DFT results

r²SCAN run on Al2 Au1 Sr1 (100) surface [Cmcm, No. 63], outermost layer Al2 Au1 Sr1, subsurface Al2 Au1 Sr1 finished: surface energy = 1.16 J/m^2
DD-RSH-CAM run on Zn2AlO2N [Cmc21], Li on Zn's site (remark: further charges may be stable) finished: trap level Et − Ev (0/−1) = 2.37 eV, trap depth Ec − Et (0/−1) = 2.04 eV